First-principles data

CaMg2Ag2 in I4/mmm | DFT-r2SCAN (remark: metallic, and in good metals electrons carry most of the heat) | B/G: 4.23 | longitudinal wave velocity: 3.79 km/s | transverse speed of sound: 1.61 km/s | average acoustic velocity: 1.82 km/s | Debye temperature TD: 190 K | minimum lattice contribution to the thermal conductivity: 0.48 W m⁻¹ K⁻¹
Sc2Zr3Al3 in Pm | DFT-r2SCAN | Sc 3d orbital occupancy per atom: 1.8 | occupied Sc 3d band center relative to the Fermi level: -1.39 eV | Zr 4d orbital occupancy per atom: 3.2 | occupied Zr 4d band center relative to the Fermi level: -1.46 eV | Al 3p orbital occupancy per atom: 2.4 | occupied Al 3p band center relative to the Fermi level: -2.09 eV
C20H16Br2CuN8O8 in P-1 | r2SCAN+rVV10 | spontaneous magnetization: 0.021 T
Rb2HgSnSe4 in I-42m | r2SCAN+rVV10 | B/G: 1.75 | longitudinal wave velocity: 2.78 km/s | transverse speed of sound: 1.58 km/s | average acoustic velocity: 1.76 km/s | Debye temperature TD: 168 K | minimum lattice contribution to the thermal conductivity: 0.34 W m⁻¹ K⁻¹
BaCu3Zn in P21/m | DFT-r2SCAN | magnitude of e²qQ/h at the Zn site: 16.0 MHz | highest zero-field quadrupole resonance frequency of the Zn nuclei: 4.56 MHz
Hf3Ti2As3 in P63/mcm | DFT-r2SCAN | ⟨V_Bader⟩(Hf): 16.4 Å3 | ⟨V_Bader⟩(Ti): 11.2 Å3 | ⟨V_Bader⟩(As): 22.4 Å3
Mg3Rh2AgIn3 in P-62m | DFT-r2SCAN | real part of the dielectric function at 633 nm: -3.0 | imaginary part of the relative permittivity at 633 nm: 17
1:2 ordered perovskite Ba3MgTa2O9 | DFT-HSE06 | theoretical band gap: 4.9 eV